Ge2TeSe4S2 (space group C2), on the lattice of Sn2TeSe4S2 / r2SCAN+rVV10 / calculated band gap: 0.23 eV
Sn<sub>4</sub>Si<sub>3</sub>C (space group P3m1, trigonal), (0001) plane strained biaxially by +2.25% / HSE06 / calculated band gap: 0.00 eV
MoWGe<sub>4</sub> (space group Cmmm, orthorhombic), at 9 GPa / LDA / calculated band gap: 0.00 eV
BaAgAuSe<sub>2</sub> (space group Cmme, orthorhombic) / PBEsol / calculated band gap: 0.37 eV
VIr (space group Pmma, orthorhombic) / PBEsol / calculated band gap: 0.00 eV
InSc<sub>2</sub>AlSb<sub>4</sub> (space group R3m, rhombohedral), using the InGa<sub>2</sub>AlSb<sub>4</sub> cell parameters / GAM / calculated band gap: 0.75 eV
Se2S (space group C2), -1.2% biaxial strain in the (010) plane / revPBE0 / calculated band gap: 2.88 eV
cubic perovskite BaMoO<sub>3</sub>, [001] axis strained uniaxially by +0.5% / HSE12s / calculated band gap: 0.00 eV
zinc-blende CdTe (space group F-43m), +1% uniaxial strain along [111] / HSE06 / calculated band gap: 1.49 eV; vs observed: unstrained CdTe (F-43m): band gap = 1.45 eV (298 K)
Ti<sub>3</sub>PtB<sub>4</sub> (space group Pmmm, orthorhombic), using the V<sub>3</sub>PtB<sub>4</sub> cell parameters / HSE06 / calculated band gap: 0.00 eV
double perovskite LiLa<sub>2</sub>NbO<sub>6</sub>, shear strain of +3% between the [001] and [010] directions / r2SCANh / calculated band gap: 4.88 eV
Ba<sub>3</sub>Hf<sub>2</sub>ZrO<sub>9</sub> (space group Cmmm, orthorhombic) / AK13 / calculated band gap: 4.20 eV
Ti<sub>3</sub>In (space group Fmmm, orthorhombic) / HSE06 / calculated band gap: 0.00 eV
MgCaO<sub>2</sub> (space group R-3m, rhombohedral), using the MgCdO<sub>2</sub> cell parameters / HSE06 / calculated band gap: 6.12 eV
Ca<sub>2</sub>P (space group Pnnm, orthorhombic) / HSE06 / calculated band gap: 0.00 eV
InGa<sub>5</sub>Sb<sub>6</sub> (space group R3, rhombohedral) / evGW@r2SCAN / calculated band gap: 0.63 eV
SiBr2Cl (space group C2/m) / evGW@r2SCAN / calculated band gap: 7.75 eV
Ca<sub>2</sub>IrCdC (space group P4/mmm, tetragonal), using the Ca<sub>2</sub>IrAgC cell parameters / HSE06 / calculated band gap: 0.00 eV
Pd<sub>4</sub>CuIn (space group P3m1, trigonal), using the Ag<sub>4</sub>CuIn cell parameters / HSE06 / calculated band gap: 0.00 eV
CaHf2Pt2 (space group I4/mmm) / HSE06 / calculated band gap: 0.00 eV
FeAuF<sub>6</sub> (space group R-3, rhombohedral), (10-10) plane strained biaxially by -0.8% / HSE06 / calculated band gap: 2.60 eV
ZnHfPtPd (space group F-43m, cubic) / HSE06 / calculated band gap: 0.00 eV
InGa<sub>2</sub>AlAs<sub>4</sub> (space group I-4, tetragonal) / HSE06 / calculated band gap: 1.38 eV
TaNiSi (space group F-43m, cubic), (001) biaxial strain, ε<sub>∥</sub> = +2%, ε<sub>⊥</sub> = 0 / PBEsol / calculated band gap: 0.00 eV